First-principles data

## Ta2InScO8 in Cm, monoclinic
DFT-LDA results
remark: doubtful: it includes the strain energy of another functional's geometry
enthalpy of mixing ΔH_mix from the Cmc21 end members ScTaO4 and InTaO4: 13.37 meV per atom